Formula; Space group; Case; Functional; r2SCAN phonon-limited temperature coefficient of resistivity α at 300 K with any correction for spin-orbit coupling [% per K]
LiPt4Te4; R-3m, #166; spin-orbit: if heavy; Ziman's formula (on r2SCAN's electron-phonon coupling, with PBEsol's spin-orbit correction); 0.350
Pd5Ag3Au4; P-4m2; spin-orbit: if heavy; Ziman's formula (on r2SCAN's electron-phonon coupling, with PBEsol's spin-orbit correction); 0.350
Ta2Mo4C3N3; Imm2, #44; spin-orbit: if heavy; Ziman's formula (on r2SCAN's electron-phonon coupling, with PBEsol's spin-orbit correction); 0.473
YTh2H6; Immm, #71; spin-orbit: if heavy; Ziman's formula (on r2SCAN's electron-phonon coupling, with PBEsol's spin-orbit correction); 0.420
ScGeTe; P4/nmm, #129; spin-orbit: if heavy; Ziman's formula (on r2SCAN's electron-phonon coupling, with PBEsol's spin-orbit correction); 0.354
Y4Te2Se3; P-3m1; spin-orbit: if heavy; Ziman's formula (on r2SCAN's electron-phonon coupling, with PBEsol's spin-orbit correction); 0.345
Ba8Pd3Pt2; C2/m, #12; -; Ziman's formula (on r2SCAN's electron-phonon coupling, with PBEsol's spin-orbit correction); 0.338
CaW4C4; I4/m, #87; spin-orbit: if heavy; Ziman's formula (on r2SCAN's electron-phonon coupling, with PBEsol's spin-orbit correction); 0.391
LuYAl6; P4/mmm, #123; spin-orbit: if heavy; Ziman's formula (on r2SCAN's electron-phonon coupling, with PBEsol's spin-orbit correction); 0.388
AlB2-type HfB2; P6/mmm, #191; spin-orbit: if heavy; Ziman's formula (on r2SCAN's electron-phonon coupling, with PBEsol's spin-orbit correction); 0.500
MgCu2Sn; P63/mmc; spin-orbit: if heavy; Ziman's formula (on r2SCAN's electron-phonon coupling, with PBEsol's spin-orbit correction); 0.349
Y4Sb3Te5; P-42m, #111; -; Ziman's formula (on r2SCAN's electron-phonon coupling, with PBEsol's spin-orbit correction); 0.349
Pd6AuSb; Fm-3m, #225; spin-orbit: if heavy; Ziman's formula (on r2SCAN's electron-phonon coupling, with PBEsol's spin-orbit correction); 0.346
ScTe; P6_3/mmc, #194; -; Ziman's formula (on r2SCAN's electron-phonon coupling, with PBEsol's spin-orbit correction); 0.357
Mg4NiPt; I422, #97; spin-orbit: if heavy; Ziman's formula (on r2SCAN's electron-phonon coupling, with PBEsol's spin-orbit correction); 0.367
Hf2TiN; Immm, #71; -; Ziman's formula (on r2SCAN's electron-phonon coupling, with PBEsol's spin-orbit correction); 0.387
Ta2GaC MAX phase; -; spin-orbit: if heavy; Ziman's formula (on r2SCAN's electron-phonon coupling, with PBEsol's spin-orbit correction); 0.390
TaMo3; Imma, #74; spin-orbit: if heavy; Ziman's formula (on r2SCAN's electron-phonon coupling, with PBEsol's spin-orbit correction); 0.380
Zr2BeSiTe; P-6m2, #187; spin-orbit: if heavy; Ziman's formula (on r2SCAN's electron-phonon coupling, with PBEsol's spin-orbit correction); 0.398
ThP; Fm-3m; spin-orbit: if heavy; Ziman's formula (on r2SCAN's electron-phonon coupling, with PBEsol's spin-orbit correction); 0.365
Sc2TaPt9; P4/mmm; -; Ziman's formula (on r2SCAN's electron-phonon coupling, with PBEsol's spin-orbit correction); 0.352
Ni2IrSn4; R-3m; spin-orbit: if heavy; Ziman's formula (on r2SCAN's electron-phonon coupling, with PBEsol's spin-orbit correction); 0.352
TaNbGeSi3; P4mm, #99; spin-orbit: if heavy; Ziman's formula (on r2SCAN's electron-phonon coupling, with PBEsol's spin-orbit correction); 0.396
Ac4Mg3Cd5Al8; P-4m2, #115; spin-orbit: if heavy; Ziman's formula (on r2SCAN's electron-phonon coupling, with PBEsol's spin-orbit correction); 0.365